Computed values

1. NH2 on acac-precovered Ru(0001) (1.9 acac/nm²), 1.59 nm² cell, acac: acetylacetonate: rev-vdW-DF2 minimum adsorbate–surface N–Ru distance 2.11 Å, maximum N-H bond length within the adsorbate 1.03 Å